crystal	space group	system	method	result	observed
Ba4S3Cl2	Cmcm	-	r2SCAN meta-GGA	ρ 3.84 g cm⁻³; ΔE vs. competing phases 97 meV per atom; atomization energy per atom 4.68 eV per atom	-
CaLiC2N	Cm, No. 8	-	DFT (PBEsol)	ρ 2.25 g cm⁻³	-
cubic Laves phase Ru2Th	-	-	r2SCAN meta-GGA	ρ 12.94 g cm⁻³; ΔE vs. competing phases 60 meV per atom; atomization energy per atom 6.48 eV per atom	-
MgDy2Si2	P4/mbm, No. 127	-	r2SCAN meta-GGA	ρ 6.25 g cm⁻³; ΔE vs. competing phases -52 meV per atom; density of states at the Fermi level 0.28 per eV per atom	-
Cs2KRhF6	Fm-3m	-	r2SCAN meta-GGA	ρ 4.66 g cm⁻³; ΔE vs. competing phases -43 meV per atom; atomization energy per atom 3.96 eV per atom	density = 4.59 g/cm³ (elpasolite, powder)
B19 NiTi	Pmma, No. 51	-	r2SCAN meta-GGA	ρ 6.62 g cm⁻³; ΔE vs. competing phases 25 meV per atom; atomization energy per atom 5.04 eV per atom; density of states at the Fermi level 0.80 per eV per atom	NiTi (phase not stated): density = 6450 kg/m³
FeMg2BaH8	P-3m1, No. 164	-	r2SCAN meta-GGA	ρ 3.37 g cm⁻³; ΔE vs. competing phases -28 meV per atom; atomization energy per atom 2.84 eV per atom	-
Pd3Se4Cl2	C2/m	-	optB86b-vdW	ρ 5.94 g cm⁻³; ΔE vs. competing phases 42 meV per atom	-
CsKSnI	F-43m	-	r2SCAN+rVV10	ρ 3.55 g cm⁻³; atomization energy per atom 2.65 eV per atom	-
HgXe	Pm-3m, No. 221	-	r2SCAN+rVV10	ρ 5.96 g cm⁻³; ΔE vs. competing phases 212 meV per atom; atomization energy per atom 0.25 eV per atom	-
BaSiP2	I-42d, No. 122	-	r2SCAN+rVV10	ρ 3.87 g cm⁻³; atomization energy per atom 4.39 eV per atom	-
TiCrSr2O6	P4/mbm, No. 127	-	r2SCAN meta-GGA	ρ 5.36 g cm⁻³; atomization energy per atom 5.94 eV per atom	-
Al4Sc2O9	P-3c1, No. 165	-	r2SCAN meta-GGA	ρ 3.95 g cm⁻³; ΔE vs. competing phases 110 meV per atom; atomization energy per atom 6.58 eV per atom	-
SnTi3	Pm-3n, No. 223	-	DFT (PBE)	ρ 6.03 g cm⁻³; atomization energy per atom 5.04 eV per atom; density of states at the Fermi level 1.71 per eV per atom	SnTi3 (P63/mmc): density = 6 g/cm³
Rh6ScAs4	P-6m2, No. 187	-	r2SCAN meta-GGA	ρ 9.54 g cm⁻³; ΔE vs. competing phases 22 meV per atom; atomization energy per atom 5.07 eV per atom; density of states at the Fermi level 0.50 per eV per atom	-
brushite CaHPO4·2H2O	-	-	r2SCAN+rVV10	ρ 2.40 g cm⁻³; ΔE vs. competing phases -2 meV per atom; atomization energy per atom 4.57 eV per atom	density = 2.3 g/cm³ (298 K)
NaVF3	R3c	-	r2SCAN+U	ρ 3.45 g cm⁻³; ΔE vs. competing phases 12 meV per atom	-
AuSbCl7	C2	-	r2SCAN+D4	ρ 3.55 g cm⁻³; ΔE vs. competing phases 14 meV per atom	-
Ti3C	P-3m1	-	DFT (PBE)	ρ 4.49 g cm⁻³; ΔE vs. competing phases 58 meV per atom; atomization energy per atom 6.37 eV per atom; density of states at the Fermi level 0.83 per eV per atom	-
Mg2NaPS	P3m1, No. 156	-	r2SCAN meta-GGA	ρ 2.07 g cm⁻³; ΔE vs. competing phases 17 meV per atom	-
half-Heusler BiPtMn	-	-	r2SCAN+rVV10	ρ 11.88 g cm⁻³; ΔE vs. competing phases 131 meV per atom; atomization energy per atom 4.42 eV per atom; density of states at the Fermi level 0.29 per eV per atom	-
Ni2VB4	Immm, No. 71	-	r2SCAN meta-GGA	ρ 6.38 g cm⁻³; ΔE vs. competing phases 0 meV per atom; atomization energy per atom 6.01 eV per atom; density of states at the Fermi level 0.50 per eV per atom	-
CsRbO	Pmmn	-	r2SCAN+rVV10	ρ 4.50 g cm⁻³; atomization energy per atom 2.61 eV per atom	-
CuYO3	Pnma, No. 62	-	r2SCAN meta-GGA	ρ 5.92 g cm⁻³; ΔE vs. competing phases 31 meV per atom; atomization energy per atom 5.58 eV per atom	-
Mg2Cs3F7	I4/mmm, No. 139	-	r2SCAN meta-GGA	ρ 4.76 g cm⁻³; ΔE vs. competing phases 25 meV per atom; atomization energy per atom 4.36 eV per atom	-
Cu4YCa	Imm2, No. 44	-	r2SCAN meta-GGA	ρ 5.91 g cm⁻³; ΔE vs. competing phases 22 meV per atom; atomization energy per atom 3.79 eV per atom; density of states at the Fermi level 0.52 per eV per atom	-
KCr3S3	P63/m	-	r2SCAN meta-GGA	ρ 3.33 g cm⁻³; ΔE vs. competing phases 9 meV per atom; atomization energy per atom 3.86 eV per atom	-
WTaC2	P6_3/mmc, No. 194	-	r2SCAN meta-GGA	ρ 14.69 g cm⁻³; ΔE vs. competing phases 228 meV per atom; atomization energy per atom 7.99 eV per atom; density of states at the Fermi level 0.32 per eV per atom	-
cubic MnRbCl3	-	-	r2SCAN+U+rVV10	ρ 3.21 g cm⁻³; ΔE vs. competing phases -11 meV per atom	MnRbCl3 (hexagonal, hexagonal BaTiO3 type, P63/mmc): density = 3.1 g/cm³ (immersion)
NbHgTl3O5	Cm, No. 8	-	r2SCAN+rVV10	ρ 9.45 g cm⁻³; ΔE vs. competing phases 67 meV per atom; atomization energy per atom 4.32 eV per atom	-
La5Mg2Rh3	I213	no spin	r2SCAN meta-GGA	ρ 6.62 g cm⁻³; atomization energy per atom 4.52 eV per atom; density of states at the Fermi level 0.75 per eV per atom	-
B20 CrGe	-	no spin	r2SCAN meta-GGA	ρ 7.92 g cm⁻³; atomization energy per atom 3.47 eV per atom; density of states at the Fermi level 1.10 per eV per atom	-